Simulation summary

formula	symmetry	system	functional	result
tetragonal Li8Mg	I4/mmm, No. 139	-	DFT (r2SCAN)	net spin moment 0.0 μB/atom
orthorhombic RbReO3	Cmmm, No. 65	-	r2SCANh	computed bandgap energy 0.0 eV
hexagonal Mg3Ni5Pt	P6322, No. 182	-	DFT (r2SCAN)	ΔEf -0.3 eV/atom
orthorhombic Dy3InSe6	Pnnm, No. 58	-	DFT (r2SCAN)	crystallographic density Dx 7.37 g/cm^3; formation energy ΔEcp relative to the most competing phases 29 meV per atom
cubic FeNi3Si8	Pm-3m, No. 221	-	DFT (r2SCAN)	V/N 13 Å3/atom
orthorhombic BSBr	Pca21, No. 29	-	HSE06+D3	ΔEf -0.5 eV/atom
monoclinic Cu(BF4)F2	C2/m, No. 12	double counting: following, kelvin: 600	r2SCAN+DMFT at 600 K, paramagnetic	DMFT bandgap Eg in the PM phase 3.7 eV; largest long-time local moment (z component, paramagnetic DMFT) 1.77 μ_B; largest equal-time local moment ⟨m_z²⟩^(1/2) from dynamical mean-field theory (DMFT) 1.82 μ_B
monoclinic Y5Ta2O12	C2/m, No. 12	(001) surface plane	DFT (r2SCAN)	adsorption energy of the undissociated CH4 molecule with the r²SCAN meta-GGA -0.15 eV
hexagonal ScPtIn	P-62m, No. 189	-	DFT (r2SCAN)	computed bandgap energy 0.0 eV
tetragonal LaIn3Te6	P4/ncc, No. 130	-	r2SCAN+rVV10	crystallographic density Dx 5.79 g/cm^3; formation energy ΔEcp relative to the most competing phases 48 meV per atom; E_coh 3.46 eV/atom
orthorhombic Pb3Ti2O7	Cmc21, No. 36	(100) surface plane, atoms: as cut, against: water	HSE06, as a correction to r2SCAN+rVV10	IP_HSE06 5.16 eV; EA (HSE06) 1.74 eV
tetragonal LiZn2AlSe4	I-42m, No. 121	-	DFT (r2SCAN)	crystallographic density Dx 4.37 g/cm^3; E_coh 3.33 eV/atom